First-principles data

## gas-phase dissociation SiHEt3⁺ → SiEt3 + H⁺
ωB97M-V//ωB97X-D3(BJ) results
remark: not checked against measurements
dissociation energy (T = 0 K): 8.59 eV